1. Ni<sub>3</sub>Al [Pm-3m, cubic], randomly placed Al vacancies, defect concentration 12.0 per 100 sites overall, 48% on the Al sublattice, FM starting configuration, frozen lattice, orientationally averaged, 1/ρ = 1/ρ_↑ + 1/ρ_↓: PBEsol + Kubo-Greenwood (remark: spin mixing could raise it; any ferromagnetism of this host is weak, and may not be real; the lattice partly rebuilt itself on relaxing; a cell changed shape, which a film might not allow) residual resistivity 47.2 μΩ cm, residual resistivity per defect concentration 3.9 μΩ cm per % of sites
2. Ir [Fm-3m, cubic], randomly placed F atoms on Ir sites, defect-to-lattice-site ratio 5.8:100, frozen ions, orientationally averaged: LDA + Kubo-Greenwood on PBEsol geometries (remark: many defects may have changed form on relaxing) residual resistivity 27.1 μΩ cm, residual resistivity per defect concentration 4.7 μΩ cm per % of sites
3. Ta [Im-3m, cubic], randomly placed Ga atoms on Ta sites, defect-to-lattice-site ratio 3.0:100, frozen ions, orientationally averaged: r2SCAN + Kubo-Greenwood on PBEsol geometries residual resistivity 16.5 μΩ cm, residual resistivity per defect concentration 5.5 μΩ cm per % of sites
4. Rh [Fm-3m, cubic], randomly placed V atoms on Rh sites, defect-to-lattice-site ratio 2.9:100, frozen ions, orientationally averaged: LDA + Kubo-Greenwood on PBEsol geometries residual resistivity 6.9 μΩ cm, residual resistivity per defect concentration 2.4 μΩ cm per % of sites
5. W [Im-3m, cubic], randomly placed Pd atoms on W sites, defect-to-lattice-site ratio 3.0:100, frozen ions, orientationally averaged: LDA + Kubo-Greenwood on PBEsol geometries residual resistivity 22.0 μΩ cm, residual resistivity per defect concentration 7.3 μΩ cm per % of sites
6. NiAl [Pm-3m, cubic], randomly placed Sn atoms on Al sites, 50% of Al sites, equivalent to 25.0 per 100 total lattice sites, no thermal vibrations, isotropic average: r2SCAN + Kubo-Greenwood on PBEsol geometries (remark: the lattice partly rebuilt itself on relaxing; a cell changed shape, which a film might not allow) residual resistivity 37.4 μΩ cm, residual resistivity per defect concentration 1.5 μΩ cm per % of sites